Computed values

- HeBiCl3 [R3c]: r2SCAN+rVV10 E_form -0.9 eV/atom
- CsZnSb (cesium zinc antimonide) [P6_3/mmc]: r2SCAN+rVV10 frequency of the softest optical mode at the Brillouin-zone center 37 cm⁻¹, ω_max(Γ) with LO–TO splitting 219 cm⁻¹
- Cs1 H1 S1 [P4/nmm]: r2SCAN+rVV10 volume 26 Å³/atom
- SrTa2O6 (strontium tantalum oxide) [P4/mmm]: HSE06 hybrid DFT calculated minimum direct energy gap 4.25 eV, volumetric mass density 7.39 g/cm^3, decomposition energy (negative if stable) 22 meV atom⁻¹; vs observed: SrTa2O6 (orthorhombic, Pnma): band gap 4.4 eV
- intermetallic CaCuZn [Pnma]: DFT (PBEsol) volumetric mass density 4.96 g/cm^3, DOS at EF 0.58 per eV per atom
- WGa2Ge [P42/mnm]: DFT (PBE) net magnetization 0.0 μ_B/atom
- Li3InO3 [P-31m]: HSE06 hybrid DFT calculated E_gap 4.7 eV
- NaSrCu2P2 [Pnnm]: r2SCAN meta-GGA volume 20 Å³/atom